SnPbSSe [R3m, no. 160] by LDA → Voigt–Reuss–Hill shear modulus 36.24 GPa, VRH-averaged elastic modulus E 90.89 GPa, elastic stiffness coefficient c11 107.6 GPa, elastic stiffness coefficient c12 30.78 GPa, elastic stiffness coefficient c13 46.89 GPa, elastic stiffness coefficient c33 90.23 GPa